Computed values

ωB97X-D3(BJ) predicts that the reaction PtCl2(CO)2(g) + SiH4(g) → Pt(SiH3)Cl(CO)2(g) + HCl(g) has an entropy of the singlet transition state for step 1 of 2 relative to the separated reactants at 298 K and 1 bar of -134.8 J/(mol K) and a ZPE(TS) − ΣZPE(separated reactants) for step 1 of 2 on the singlet path of 4.2 kJ/mol.
ωB97X-D3(BJ) gives the exchange reaction TiI4(g) + TiCl4(g) → TiClI3(g) + TiCl3I(g) an entropy of the singlet transition state for step 1 of 2 relative to the separated reactants at 298 K and 1 bar of -161.5 J/(mol K) and a ZPE(TS) − ΣZPE(separated reactants) for step 1 of 2 on the singlet path of 1.1 kJ/mol.
ωB97X-D3(BJ) predicts that the gas-phase addition pathway from MoO2Cl2 + BCl3 to MoO(BCl2O)Cl3 has a transition-state entropy at 298 K and 1 bar (relative to the separated reactants, singlet path) of -183.6 J/(mol K) and a zero-point contribution to the transition-state enthalpy (relative to the separated reactants, singlet path) of 4.2 kJ/mol.
ωB97X-D3(BJ) gives the gas-phase conversion of SiH3N(CH3)2 to SiH3I via protonolysis by HI with release of HN(CH3)2 an entropy of the singlet transition state for step 2 of 2 relative to the separated reactants at 298 K and 1 bar of -157.8 J/(mol K) and a ZPE(TS) − ΣZPE(separated reactants) for step 2 of 2 on the singlet path of 25.0 kJ/mol.
ωB97X-D3(BJ) predicts that the gas-phase oxidative addition Ru(C2H5)Cp(CO) + CH4 → RuH(C2H5)(CH3)Cp(CO) has an entropy of the singlet transition state for step 1 of 2 relative to the separated reactants at 298 K and 1 bar of -87.0 J/(mol K) and a ZPE(TS) − ΣZPE(separated reactants) for step 1 of 2 on the singlet path of 2.3 kJ/mol.
ωB97X-D3(BJ) gives the gas-phase ligand exchange Ir(acac)(CO)2 + SiH3N(CH3)2 → Ir(N(CH3)2)(CO)2 + SiH3OC(CH3)(CHC(CH3)(O)) (acac: acetylacetonate) an entropy of the singlet transition state for step 1 of 2 relative to the separated reactants at 298 K and 1 bar of -211.6 J/(mol K) and a ZPE(TS) − ΣZPE(separated reactants) for step 1 of 2 on the singlet path of 9.7 kJ/mol.
ωB97X-D3(BJ) gives the gas-phase ligand exchange Hf(N(CH3)2)4 + BH3 → HfH(N(CH3)2)3 + BH2N(CH3)2 an entropy of the singlet transition state for step 2 of 2 relative to the separated reactants at 298 K and 1 bar of -173.6 J/(mol K) and a ZPE(TS) − ΣZPE(separated reactants) for step 2 of 2 on the singlet path of 21.4 kJ/mol.
ωB97X-D3(BJ) gives the exchange reaction IrF6(g) + SiCl4(g) → IrClF5(g) + SiCl3F(g) a transition-state entropy at 298 K and 1 bar (relative to the separated reactants, quartet path, step 1 of 2) of -133.6 J/(mol K) and a zero-point contribution to the transition-state enthalpy (relative to the separated reactants, quartet path, step 1 of 2) of -2.1 kJ/mol.
ωB97X-D3(BJ) predicts that the oxidative addition Rh(acac)(g) + H2(g) → RhH2(acac)(g) (acac: acetylacetonate) (remark: a ground state's spin is unsure) has an entropy of the singlet transition state for step 2 of 2 relative to the separated reactants at 298 K and 1 bar of -119.8 J/(mol K) and a ZPE(TS) − ΣZPE(separated reactants) for step 2 of 2 on the singlet path of 9.4 kJ/mol.
ωB97X-D3(BJ) gives the gas-phase ligand exchange Ir(acac)(cod) + BH3 → IrH(cod) + BH2OC(CH3)(CHC(CH3)(O)) (acac: acetylacetonate, cod: 1,5-cyclooctadiene) an entropy of the singlet transition state for step 2 of 2 relative to the separated reactants at 298 K and 1 bar of -155.5 J/(mol K) and a ZPE(TS) − ΣZPE(separated reactants) for step 2 of 2 on the singlet path of 12.7 kJ/mol.
ωB97X-D3(BJ) gives the gas-phase ligand exchange TaI5 + AlH3 → TaHI4 + AlH2I an entropy of the singlet transition state for step 2 of 2 relative to the separated reactants at 298 K and 1 bar of -153.8 J/(mol K) and a ZPE(TS) − ΣZPE(separated reactants) for step 2 of 2 on the singlet path of 12.1 kJ/mol.
ωB97X-D3(BJ) gives the gas-phase insertion RhH(CO)4 + SiH2 → Rh(SiH3)(CO)4 an entropy of the singlet transition state for step 1 of 2 relative to the separated reactants at 298 K and 1 bar of -135.3 J/(mol K) and a ZPE(TS) − ΣZPE(separated reactants) for step 1 of 2 on the singlet path of 6.2 kJ/mol.
ωB97X-D3(BJ) gives the exchange reaction WCl6(g) + AlH3(g) → WHCl5(g) + AlH2Cl(g) a transition-state entropy at 298 K and 1 bar (relative to the separated reactants, singlet path) of -127.4 J/(mol K) and a zero-point contribution to the transition-state enthalpy (relative to the separated reactants, singlet path) of 7.8 kJ/mol.
ωB97X-D3(BJ) predicts that the gas-phase reaction of RhCl3 with SiH4 giving the oxidative-addition product RhH(SiH3)Cl3 (remark: a ground state's spin is unsure) has an entropy of the singlet transition state for step 1 of 2 relative to the separated reactants at 298 K and 1 bar of -144.5 J/(mol K) and a ZPE(TS) − ΣZPE(separated reactants) for step 1 of 2 on the singlet path of 9.4 kJ/mol.
ωB97X-D3(BJ) predicts that the exchange reaction GaF3(g) + AlH3(g) → GaHF2(g) + AlH2F(g) has an entropy of the singlet transition state for step 2 of 2 relative to the separated reactants at 298 K and 1 bar of -125.4 J/(mol K) and a ZPE(TS) − ΣZPE(separated reactants) for step 2 of 2 on the singlet path of 7.8 kJ/mol.
ωB97X-D3(BJ) gives the gas-phase protolysis Ru(C2H5)Cp(CO)2 + HCOOH → Ru(HCOO)Cp(CO)2 + C2H6 an entropy of the singlet transition state for step 1 of 2 relative to the separated reactants at 298 K and 1 bar of -169.8 J/(mol K) and a ZPE(TS) − ΣZPE(separated reactants) for step 1 of 2 on the singlet path of -10.4 kJ/mol.